Formula & Symmetry & System & Theory & Result \\
\hline
BaVAsO$_6$ & P312 & neutral As self-interstitial ($\mathrm{As_{i}}$), 27-atom cell & HSE06 hybrid DFT & calculated widest gap near the Fermi level 2.692 eV; calculated gap between filled and empty levels 2.692 eV; net spin moment of the cell 3 μB; largest spin moment on one atom 0.825 μB \\
Ti$_3$W$_3$Al$_2$ & R32 & Cr replacing W ($\mathrm{Cr_{W}}$), 1 in 12 & BLYP & density of states within about 0.4 eV of the Fermi level 1.094 states/eV per atom \\
Ba4Si3Ge9 & Cm & - & PET-MAD-S 1.6 (machine-learned potential) & bulk modulus 25 GPa \\
MoSSe & R3m & 2D sheet, 4 layers & r2SCAN+D3(BJ) & hole mass (harmonic mean over directions) 0.786 m_e \\